Calculated properties

Crystal; Space group; Theory; Mean La on-site force constant [N/m]; Mean Co on-site force constant [N/m]; Mean P on-site force constant [N/m]
ThCr2Si2-type LaCo2P2; I4/mmm; DFT (r2SCAN); 96; 186; 191